Computed values

amorphous InGaZnO4 with a low mass density of 4.75 g cm⁻³, Ga atom (bonded to 4 O; 2.20 Å from the defect) at an O vacancy holding one H (charge +1; as H on metal; the missing O was bonded to 1 In, 1 Ga and 1 Zn; nearest metals Zn at 1.8 Å, Ga at 2.2 Å, In at 2.2 Å, Ga at 3.2 Å and Zn at 3.7 Å) | HSE06 on r²SCAN geometries (remark: such values missed their lab check; a learned potential made the glass) | quadrupole interaction constant C_Q of the ⁷¹Ga nucleus 23.1 MHz